Calculated properties

## Tl2VO3 [I4mm]
r²SCAN+rVV10 results
formation energy per atom: -1.7 eV atom⁻¹

## CsPbBr3 [P-1]
r²SCAN+rVV10 results
formation energy per atom: -1.4 eV atom⁻¹

## TlTaO3 [R3m]
r²SCAN+rVV10 results
formation energy per atom: -2.4 eV atom⁻¹

## barium thorium fluoride (BaThF6) [C2]
r²SCAN results
formation energy per atom: -4.4 eV atom⁻¹

## intermetallic LuNi4Sn [F-43m]
r²SCAN results
formation energy per atom: -0.4 eV atom⁻¹

## manganese telluride (MnTe2) [Fd-3m]
PBE results
formation energy per atom: -0.2 eV atom⁻¹
expt.: MnTe2 (cubic, Pa-3): formation enthalpy = -0.4263 eV/atom (298 K)

## yttrium scandium germanide (Y2ScGe2) [Pnma]
r²SCAN results
formation energy per atom: -0.9 eV atom⁻¹

## intermetallic LaMgAg2 [Fm-3m]
PBE results
formation energy per atom: -0.3 eV atom⁻¹

## SbAsTe2I2 [C2/m]
r²SCAN+rVV10 results
formation energy per atom: -0.2 eV atom⁻¹

## intermetallic Os2MnSn [Fm-3m]
r²SCAN results
formation energy per atom: 0.2 eV atom⁻¹

## magnesium rhodium boride (MgRhB) [P-62m]
PBE results
formation energy per atom: -0.3 eV atom⁻¹

## copper palladium oxide (Cu2PdO3) [C2/c]
r²SCAN results
formation energy per atom: -0.7 eV atom⁻¹

## inverse perovskite InTi3N
r²SCAN results
formation energy per atom: -1.0 eV atom⁻¹

## potassium chromium titanium oxide (KCrTi2O6) [C2/m]
r²SCAN+U results
formation energy per atom: -2.9 eV atom⁻¹

## calcium nitride (Ca8N5) [F-43m]
r²SCAN results
formation energy per atom: -0.9 eV atom⁻¹

## scandium zirconium cobalt silicide (Sc3Zr5Co4Si8) [Pm]
PBEsol results
formation energy per atom: -0.9 eV atom⁻¹

## rubidium barium silver carbide (RbBaAgC4) [I4mm]
r²SCAN results
formation energy per atom: 0.2 eV atom⁻¹

## CdCu2SiS4 [Pmn2_1]
r²SCAN results
formation energy per atom: -0.6 eV atom⁻¹

## lithium vanadium sulfide (Li3VS4) [P-43m]
PBE results
formation energy per atom: -1.1 eV atom⁻¹

## LiIrH8 [P42/n]
r²SCAN results
formation energy per atom: -0.1 eV atom⁻¹

## nickel platinum hydride (Ni2PtH5) [I-4m2]
r²SCAN results
formation energy per atom: 0.1 eV atom⁻¹

## cesium copper fluoride (CsCu2F7) [I4/mmm]
r²SCAN results
formation energy per atom: -2.0 eV atom⁻¹

## cesium rubidium cobalt oxide (CsRbCo2O6) [Pmc2_1]
r²SCAN results
formation energy per atom: -1.1 eV atom⁻¹

## ThTiI6 [R-3]
r²SCAN+rVV10 results
formation energy per atom: -1.2 eV atom⁻¹